Simulation summary

crystal & space group & system & functional & result \\
\hline
tetragonal MnCs$_2$F$_5$ & P4/mmm & - & r2SCAN+U and HSE06 & ε$_∞$ 2.09; ε$_{ionic}$ 3.54; refraction index 1.45; linear birefringence 0.012; reflectance R (hν < E$_g$) 0.033; clamped-ion polarisability 11.1 Å³ per formula unit \\
trigonal ZnCuLaP$_2$ & P3m1 & - & HSE06 + SOC & σ$_a$/τ (undoped, 300 K) 0.00023 ×10¹⁸ per Ω m s; σ$_a$/τ (undoped, 600 K) 0.069 ×10¹⁸ per Ω m s; σ$_a$/τ (undoped, 900 K) 0.62 ×10¹⁸ per Ω m s; undoped electrical conductivity over relaxation time along the c axis at 300 K 0.00022 ×10¹⁸ per Ω m s; undoped electrical conductivity over relaxation time along the c axis at 600 K 0.070 ×10¹⁸ per Ω m s; undoped electrical conductivity over relaxation time along the c axis at 900 K 0.62 ×10¹⁸ per Ω m s \\
rhombohedral TiIn$_2$MgO$_6$ & R3 & - & r²SCAN & single-crystal elastic constant C11 305 GPa; single-crystal elastic constant C12 143 GPa; single-crystal elastic constant C13 95.3 GPa; single-crystal elastic constant C33 230 GPa; single-crystal elastic constant C44 70.6 GPa; single-crystal elastic constant C14 14.5 GPa \\
monoclinic Ga$_7$BN$_8$ & Cm & - & r²SCAN & single-crystal elastic constant C44 123 GPa; single-crystal elastic constant C55 107 GPa; single-crystal elastic constant C66 105 GPa; single-crystal elastic constant C15 2.2 GPa; single-crystal elastic constant C25 7.0 GPa; single-crystal elastic constant C35 -2.3 GPa \\
tetragonal PaLaN$_2$Te & I4mm & 600 K & r²SCAN & phonon frequency at 50% of cumulative κ$_{lat}$ (grain size 100 nm) 88 cm-1; phonon frequency at 90% of cumulative κ$_{lat}$ (grain size 100 nm) 436 cm-1 \\
orthorhombic KAs & P2$_1$2$_1$2$_1$ & - & HSE & ε$_∞$ 6.23; refraction index 2.50; linear birefringence 0.673; reflectance R (hν < E$_g$) 0.183; clamped-ion polarisability 9.25 Å³ per formula unit \\
tetragonal Ta$_5$Sb$_4$ & I4/m & - & r²SCAN & T$_c$ (μ* = 0.10) 0.26 K; T$_c$ (μ* = 0.16) 0.00 K \\
hexagonal Sn$_6$SiO$_8$ & P6$_3$mc & negative charge carriers (e⁻) & HSE06 + SOC & maximum power factor divided by relaxation time at 300 K 11 ×10¹⁰ W/(m K² s); maximum power factor divided by relaxation time at 600 K 28 ×10¹⁰ W/(m K² s); maximum power factor divided by relaxation time at 900 K 39 ×10¹⁰ W/(m K² s) \\
wurtzite GaN & - & negative charge carriers (e⁻) & r2SCAN + SOC & thermopower at 600 K for a doping level of 1e+18 cm⁻³ -370 uV/K; thermopower at 600 K for a doping level of 1e+19 cm⁻³ -184 uV/K; thermopower at 600 K for a doping level of 1e+20 cm⁻³ -58 uV/K \\
AgCrSnSe2S2 & Imm2 & at 300 K & r²SCAN & percentage ratio of third-order to harmonic forces under classical thermal sampling 18; percentage of the inverse lifetime of heat-carrying phonons due to four-phonon collisions 12; percent of lattice heat conduction due to interband phonon tunneling 5 \\
triclinic NbMnO$_3$ & P-1 & - & r2SCAN+U & E_above_hull 43 meV atom⁻¹; mass per unit volume 5.53 g cm⁻³ \\
monoclinic RuCa$_2$K$_3$O$_6$ & C2/m & 300 K & r²SCAN & lattice thermal conductivity 5.5 W/mK; k$_L$ (no isotope scattering) 5.6 W/mK; lattice thermal conductivity at a grain size of 100 nm 3.8 W/mK; lattice thermal diffusivity α$_L$ 2.3 mm²/s; heat capacity at constant volume (C$_v$) 2.37 MJ/(m³ K); anharmonic phonon linewidth as a percentage of phonon frequency (weighted by heat capacity) 1.7 \\